First-principles data

GeN4Si2 (P21/m), (010)-oriented surface, 4.4 Å slab
functional: DFT (PBE)
remark: doubtful: it includes the strain energy of another functional's geometry
E_surf: 2.5 J m-2

zinc-blende AlAs (F-43m), neutral Al vacancy, 54-atom cell, Al-rich
functional: DFT (PBE)
remark: doubtful
ΔE_f: 3.8 eV

NiPtSi2 (Pmc21), (010)-oriented surface, 11.6 Å slab
functional: DFT (PBEsol)
electron work function: 4.8 eV

ZnCd2Ga2GeO8 (Cm)
functional: SevenNet-0 (machine-learned potential)
volume per atom: 12 A^3/atom

CuO2Sn (P4mm), 2D sheet, 2-layer
functional: DFT-LDA
remark: doubtful
DOS near E_F (about ±0.2 eV): 0.264 states/eV per atom

CuNa2S4Ti (P-6m2), Ta substituting for Ti (Ta_Ti), 1 in every 4 substituted
functional: PET-MAD-S 1.6 (machine-learned potential)
energy of substitution: 0.4 eV

yttrium tritelluride (YTe3) (Cmcm), 2D sheet, 1-layer-thick film
functional: rev-vdW-DF2
remark: doubtful: it includes the strain energy of another functional's geometry
ΔH_f: -0.9 eV/atom

CsKTe3 (Cmc21)
functional: DFT (PBE)
unit cell dimension a: 8.438 Å
lattice parameter b: 12.34 Å
unit-cell parameter c: 8.364 Å
density: 4.232 g/cc
average nearest-neighbor distance: 3.210 Å
minimum nearest-neighbour distance: 2.863 Å

Ga2SSe (P-3m1), neutral Ga-on-Se antisite defect (Ga_Se) (site 1 of 2), supercell size: 48 atoms
functional: PBE+D3(BJ)
remark: doubtful
net spin magnetic moment per cell: 0.122 μ_B
largest single-site spin moment (m_max): 0.014 μ_B

GaIn2P3 (I-4m2), (100)-oriented surface, 8.1 Å slab
functional: DFT-LDA
EA: 4.3 eV

L21 AlNbRu2, Hg substituting for Al (Hg_Al), 1 in every 8 substituted
functional: r2SCAN meta-GGA
energy of substitution: 3.3 eV

B-type scandium oxide (C2/m), neutral interstitial O (O_i), 30-atom simulation cell, O-rich chemical potentials
functional: DFT (PBE)
ΔE_f: 1.5 eV

HfPdSi (Pnma), (001) surface, 15.2 Å film
functional: DFT (PBE)
E_surf: 2.3 J m-2

scandium aluminate (ScAlO3) (R3c), (11-20)-oriented surface, 7.6 Å slab
functional: DFT (PBE)
EA: 2.9 eV

fcc lanthanum, (001)-oriented surface, 7.7 Å slab
functional: DFT (PBEsol)
DOS near E_F (about ±0.2 eV): 1.237 states/eV per atom

AsSbSeTe2 (R3m), 2D sheet, 1-layer-thick film
functional: HSE06@PBE
calculated smallest direct gap: 1.191 eV

Al10MoNb (P312), neutral Al-site vacancy (V_Al) (site 3 of 5), supercell size: 36 atoms
functional: rev-vdW-DF2
DOS near E_F (about ±0.4 eV): 0.320 states/eV per atom

As2Ge3P4Si3 (Cm), 2D sheet, 1-layer-thick film
functional: r2SCAN+D3(BJ)
remark: doubtful
EA: 3.9 eV

half-Heusler PtSbSc, Hf substituting for Sc (Hf_Sc), 1 in every 16 substituted
functional: r2SCAN meta-GGA
unit cell dimension a: 6.355 Å
average distance from the dopant site to its 4 nearest neighbors: 2.700 Å
ΔV/V (per-atom volumes): 0.119 %

InSb, (110) film, about 9 Å thick, with N for the outermost Sb
functional: DFT-LDA
electron work function: 4.5 eV

NbMoSe2S2 (P3m1)
functional: GFN1-xTB (tight binding)
DOS near E_F (about ±0.4 eV): 0.505 states/eV per atom

HP3-silicon disulfide, (110)-oriented surface, 17.1 Å slab
functional: r2SCAN meta-GGA
E_vac − E_VBM: 7.0 eV

Hf2S3Se3Zr, neutral S-on-Se antisite defect (S_Se) (next to 1 Hf and 2 Zr) in a sheet, 27-atom supercell, referenced to the pure elements
functional: DFT (PBEsol)
ΔE_f: -0.4 eV

sodium telluride (Na2Te), slab cut parallel to the (110) plane, roughly 8 Å in thickness, outermost Na sites occupied by K
functional: HSE06@PBE
calculated energy band gap: 2.5 eV

2H-zinc sulfide, (10-10)-oriented surface, 6.6 Å slab
functional: optB86b-vdW
remark: doubtful: it includes the strain energy of another functional's geometry
E_surf: 0.6 J m-2

Mg3ZnO4 (R-3m)
functional: HSEsol
calculated widest gap in the density of states around E_F: 5.080 eV
calculated E_gap (HOMO-LUMO): 5.080 eV

AlGaO3 (R-3), (0001)-oriented surface, 17.7 Å slab
functional: PET-OMAD-S+D3(BJ) (machine-learned potential)
E_surf: 1.6 J m-2

InGaS2 (R3m)
functional: PBE+D3(BJ)
unit cell dimension a: 3.742 Å
unit-cell parameter c: 23.46 Å
density: 4.355 g/cc
average nearest-neighbor distance: 2.446 Å
avg. distance from S to its 3 NNs: 2.446 Å

C5Hf2NbTa2 (R-3m), B substituting for C (B_C) (next to 3 Nb and 3 Ta), 20% B doping
functional: r2SCAN meta-GGA
unit cell dimension a: 3.223 Å
unit-cell parameter c: 39.48 Å
average distance from the dopant site to its 6 nearest neighbors: 2.282 Å
ΔV/V (per-atom volumes): 1.675 %

IrCuAl2 (P4/mmm), (110) surface, 10.5 Å film
functional: DFT (PBEsol)
E_surf: 1.6 J m-2

monoclinic sodium hydroxide, (010)-oriented surface, 11.8 Å slab
functional: PBE+D3
remark: doubtful: it includes the strain energy of another functional's geometry
E_surf: 0.7 J m-2

As3Ga5N2 (Cm), neutral Ga-site vacancy (V_Ga) (next to 4 As), supercell size: 30 atoms
functional: r2SCAN0
remark: doubtful: a missing or small moment may come from starting with too little spin, or none
net spin magnetic moment per cell: 0.000 μ_B
largest single-site spin moment (m_max): 0.000 μ_B